Compound & Space group & Case & Functional & Formation energy E$_f$ [eV] \\
\hline
orthorhombic AlBN$_2$ & Pmc2$_1$ & neutral nitrogen vacancy defect (next to 2 Al and 2 B), 64-atom cell, from the pure elements & r2SCAN+D3(BJ) & 5.0 \\